Simulation summary

Crystal	System	Functional	Remark	⟨ICOHP⟩ of H–O bonds, added H bound to 1 O [eV]	Average H–O ICOBI of added H atoms coordinated to 1 O
HBr-adsorbed rutile SnO₂(110) (surface density 1.6 HBr nm⁻², no preadsorbed species)	surface area of 1.29 nm² per cell	r2SCAN+rVV10	from a provisional projection; sensitive to the slab's thickness	-9.07	0.76